First-principles data

Ba2Lu2CuAgS6 (Amm2) / DFT-PBEsol / average distance from Ag to its 4 nearest neighbors: 2.472 Å
Ag1 Br4 Cu1 Zn1 (P222, orthorhombic) / DFT-PBEsol / average distance from Ag to its 4 nearest neighbors: 2.649 Å
Ag1 O2 Sb1 (P21/m, monoclinic) / DFT-PBEsol / average distance from Ag to its 4 nearest neighbors: 2.386 Å
Sr2UAg2S5 (C2/m) / DFT-PBEsol / average distance from Ag to its 4 nearest neighbors: 2.510 Å
Ag3 Cu1 Ge2 S6 (P1, triclinic) / DFT (r2SCAN) / average distance from Ag to its 4 nearest neighbors: 2.556 Å
Cu3AgCd2Ge2S2Te6 (P1) / hybrid DFT (HSE06) / average distance from Ag to its 4 nearest neighbors: 2.698 Å